Formula  Space group  Case  Functional  Remark  Result
cubic Mo₆AlSn  Pm-3  -  r2SCAN  -  density of electronic states g(E) within roughly 0.4 eV on either side of the Fermi level 0.488 states/eV per atom; VRH shear modulus G 122.2 GPa; Young's modulus E in the Hill approximation 312.1 GPa; maximum zone-centre phonon frequency ω_max of the modelled cell 329.6 cm⁻¹; alloy formation enthalpy from the Pm-3n parent compounds Mo₃Sn and Mo₃Al 4.453 meV atom⁻¹; ν_H 0.278
La3O2S  P-3m1  -  HSE06  -  theoretical E_g 0.00 eV
Eu2O2Se  P-3m1  -  SevenNet-l3i5 (machine-learned potential)  without LO-TO splitting  highest Γ-point phonon frequency 367 cm⁻¹
CsInBr2  R-3m  -  M06-SX  -  theoretical E_g 3.36 eV
rhombohedral BaAu₂Ni  R-3m  -  MACE-MPA-0 (machine-learned potential)  -  bulk modulus B_0 50 GPa
tetragonal ordered Cu₄Sn₀.₅Si₀.₅  P4/m  -  r2SCAN+SOC  -  ΔE_f 0.01 eV atom⁻¹
trigonal ordered Mg₀.₅Cd₀.₂₅Hg₀.₂₅Te  P3m1  -2% isotropic strain within the (0001) plane  SevenNet-l3i5+D3(BJ) (machine-learned potential)  -  lowest zone-center optical phonon frequency (negative if imaginary) 16.35 cm⁻¹
tetragonal Mg₂NbCu₃  P4/mmm  -  HSE06  -  cell volume per atom 15.3 Å³ per atom
monoclinic Cu₁₀InSn  C2/m  -0.8% isotropic strain within the (010) plane  LDA  -  theoretical E_g 0.00 eV
monoclinic Ag₂CdGeTe₂Se₂  C2  (100) biaxial strain, ε_∥ = +1.5%, ε_⊥ = 0  GW (G₀W₀@r2SCAN)  -  theoretical E_g 0.49 eV
Nb2Mo5W  I4/mmm  -  PET-MAD-S 1.6 (machine-learned potential)  -  ΔE_f -0.07 eV atom⁻¹
monoclinic HfSnS₄  C2/m  -  BEEF-vdW  -  ΔE_f -0.99 eV atom⁻¹